First-principles data

trigonal NbSiC2 [No. 156] / DFT-PBEsol / D(E) averaged from about 0.4 eV below to about 0.4 eV above EF: 0.347 states/eV per atom